DFT results

[RPBE] TiRh3 in Pm-3m (remark: not checked against measurements): ballistic-limit conductance per cross-sectional area, current crossing the (001) plane = 1.06 ×10¹⁵ S/m², ballistic-limit conductance per cross-sectional area, current crossing the (110) plane = 1.04 ×10¹⁵ S/m², ballistic-limit conductance per cross-sectional area, current crossing the (111) plane = 1.06 ×10¹⁵ S/m², average Sharvin conductance per unit area over all plane orientations = 1.05 ×10¹⁵ S/m²
[r²SCAN+rVV10] borophosphosilicate glass with three B and two P to 14 Si (modelled as Si28B6P4O75), reaction Si-O + H2O → Si-OH + H-O of one molecule with one Si-O bond, at one 1.62 Å bond picked for a low transition state, with the attacked Si bonded to 4 O, and the leaving O to 2 Si at an angle of 144° to the bond, with the molecule beside it, before it reacts (remark: the glass is a bond-switching model): interatomic distance from the attacked Si center to the leaving-group O = 1.62 Å, interatomic distance from the attacked Si center to the O of the reacting molecule = 3.73 Å, internuclear distance r from the transferred H to the O of the attacking molecule = 0.97 Å, internuclear distance r from the migrating H to the leaving-group O = 3.44 Å
[r²SCAN with a full core hole] amorphous In-Ga-Zn oxide (In:Ga:Zn = 4:1:1), O atom (neighbours In at 2.03 Å (which has 4 O), In at 2.14 Å (4 O), In at 2.17 Å (6 O); 2.0 Å from the defect) at an O vacancy (charge +2; the missing O was bonded to 4 In; nearest metals In at 2.2 Å, In at 2.2 Å, In at 2.7 Å, In at 3.4 Å and In at 3.7 Å) (remark: such values missed their lab check; a learned potential made the glass; includes a lasting rearrangement of the glass): O K-edge NEXAFS onset shift referenced to the same atom without the defect = 0.01 eV, shift of the intensity-weighted mean energy of the O K-edge absorption vs. the same atom with the defect absent = -0.28 eV
[r²SCAN+rVV10] organosilica glass (SiCOH) with Si:CH3 = 3:1 (model composition Si₃₀C₁₀O₅₅H₃₀), reaction Si-O + H2O → Si-OH + H-O of one molecule with one Si-O bond, at one 1.64 Å bond picked for a low transition state, with the attacked Si bonded to 3 O and 1 C, and the leaving O to 2 Si at an angle of 124° to the bond (remark: the glass is a bond-switching model): zero-point correction ΔE_ZPE for the intact molecule adjacent to the bond before reaction (vs. isolated molecule and pristine glass) = 0.08 eV, ZPE(TS) − ZPE(free gas) − ZPE(empty glass) = 0.00 eV, ZPE correction to ΔE_rxn (relative to the separated gas molecule and glass) = 0.11 eV
[r²SCAN+rVV10] a-SiO₂ surface at a coverage of 4.1 F atoms per nm², band of the Si-F stretch of F bonded to Si (mixed with the motion of the slab's own bonds; 4 modes per cell), 1.5 nm² cell (remark: such values missed their lab check in r2SCAN+rVV10; one small patch, and a learned potential made the glass): harmonic vibrational frequency (intensity-weighted average) = 961 cm^-1
[transition-state theory on r²SCAN+rVV10] clean Ru(0001), H2O adsorbed on a full inhibitor layer of acetylacetone (enol) (bound by Hacac → C5H7O2* + ½ H2; 2.5 per nm²), 1.57 nm² cell (remark: this method missed its lab check on layers' densities and losses): Arrhenius activation energy of molecular desorption at 250 °C = 0.54 eV, log10 A (s⁻¹), molecular desorption, 250 °C = 16.8, log10 k_des (k_des in s⁻¹) for desorption of the intact molecule at 150 °C = 10.3, log10 k_des (k_des in s⁻¹) for desorption of the intact molecule at 250 °C = 11.6, log10 k_des (k_des in s⁻¹) for desorption of the intact molecule at 350 °C = 12.4, log10 k_des (k_des in s⁻¹) for desorption of the intact molecule at 450 °C = 13.0
[HSE06 on r²SCAN geometries] amorphous In-Ga-Zn oxide (In:Ga:Zn = 5:1:3), Zn atom (bonded to 4 O; 3.89 Å from the defect) at an O vacancy (charge +2; the missing O was bonded to 2 In and 1 Zn; nearest metals Zn at 2.0 Å, In at 2.4 Å, In at 2.5 Å, In at 3.4 Å and In at 3.5 Å) (remark: such values missed their lab check; a learned potential made the glass): ⁶⁷Zn C_Q = 18.5 MHz
[rev-vdW-DF2] SiHF adsorbed on Si-terminated C54-TiSi2(111) (remark: this method missed its lab check): formation energy (gas-phase references: HF, SiH₄, H₂) = -1.58 eV
[r²SCAN+rVV10] bare W(110), reaction Hf(NMe2)4 → Hf(NMe2)3* + NMe2* (Hf(NMe2)4 = tetrakis(dimethylamido)hafnium) at a full inhibitor layer of bis(dimethylamino)dimethylsilane (bound by SiMe2(NMe2)2 → SiC4H12N* + C2H6N*; 1.3 per nm²), 1.48 nm² cell (remark: not checked against measurements; an unconfirmed saddle; the inhibitors move aside, over an unknown barrier): transition-state level, with the zero of energy at the separated reactants = 1.39 eV, surface reaction barrier starting from the adsorbed state = 2.16 eV, change in transition-state energy on inhibition, inhibited minus uninhibited, most favourable site on each surface = 4.97 eV
[one-shot HSE06 on r²SCAN+rVV10 orbitals and geometries] a free-standing (001) film of 2 cation layers cut from α-PbO2-type (Pbcn) GeO2, indexed on a 4.3 × 5.3 × 4.8 Å cell, bare (remark: not checked against measurements; the film left that phase as it relaxed, and what it became depends on the search; the k-mesh can miss a band edge): energy from the valence band maximum to the vacuum level (average of both surfaces) = 9.47 eV, electron affinity χ (two-surface average) = 4.17 eV, theoretical E_g (counting any surface states) = 5.30 eV
[DFT (r2SCAN)] Si in Fd-3m, interstitial Co at the Frank partial of interstitial type, Burgers vector 1/3⟨111⟩, line along ⟨110⟩, fault plane (111), core structure: 5/7 ring, with every atom fourfold, one defect per 15.4 Å of line: nearest-neighbor distance of Co at the dislocation core, charge state 0 = 2.19 Å, Löwdin charge on Co at the dislocation core in charge state 0 = 0.46 e, m_Hirshfeld(Co) at the dislocation core, q = 0 = 0.68 μ_B, distance from the dislocation core center to the most stable site, q = 0 = 1.9 Å, excess Voronoi cell volume in the defect-free core at its preferred segregation site (charge state 0) = -1.9 %
[optB88-vdW//r²SCAN+rVV10] amorphous Al₂O₃ surface with an OH density of 7.2 nm⁻², H2 adsorbed on a full inhibitor layer of butylphosphonic acid (bound by BuPO3H2 + OH* → PC4H10O3* + H2O; 5.4 per nm²), 1.11 nm² cell (remark: r2SCAN+rVV10 missed its lab check on layers' densities and losses; one patch of a glass that a learned potential made; the reference surface relaxed to a lower form; the slab has a lower form): molecular adsorption energy, E(surface + molecule) − E(surface) − E(molecule) = -0.11 eV
[scalar-relativistic MP2] an isolated pair of neutral C and I atoms, lowest electronic state found, relative to the separate atoms (remark: not checked against measurements): interaction energy at a separation of 0.5 Å = 695.3 eV, interaction energy at a separation of 0.6 Å = 400.4 eV, interaction energy at a separation of 0.7 Å = 242.0 eV, interaction energy at a separation of 0.8 Å = 153.3 eV, interaction energy at a separation of 0.9 Å = 99.84 eV, interaction energy at a separation of 1 Å = 65.16 eV
[DFT (r2SCAN)] amorphous oxide with a metal composition of In:Ga:Zn = 2:1:1, O atom (bonded to 1 In and 3 Zn; to 1 In and 4 Zn without the defect; 3.73 Å from the defect) at an O vacancy (charge +2; the missing O was bonded to 2 In and 1 Ga; nearest metals In at 2.2 Å, Ga at 2.7 Å, Zn at 2.7 Å, In at 2.7 Å and Zn at 3.0 Å) (remark: such values missed their lab check; a learned potential made the glass): ¹⁷O NMR quadrupolar coupling parameter C_Q = 1.84 MHz, EFG asymmetry parameter η = 0.16
[DFT (r2SCAN)] intermetallic Al₃V in I4/mmm, #139, Cl dopant on an Al site, the 2b Al site, D022 structure (remark: it's magnetic in only some functionals): defect relaxation volume (256-site supercell) = 8.7 Å^3, nearest defect atom–V distance = 2.44 Å, off-center displacement of the Cl defect atom = 0.42 Å
[HSE06 on r²SCAN geometries] low-density a-InGaZnO₄ (ρ = 5.53 g/cm³), O atom (bonded to 3 In and 1 Ga; 3.37 Å from the defect) at an O vacancy (charge 0; the missing O was bonded to 3 In and 1 Ga; nearest metals In at 1.5 Å, Ga at 1.8 Å, In at 2.6 Å, In at 2.7 Å and Ga at 3.2 Å) (remark: such values missed their lab check; a learned potential made the glass; includes a lasting rearrangement of the glass): ¹⁷O NMR quadrupolar coupling parameter C_Q = -2.35 MHz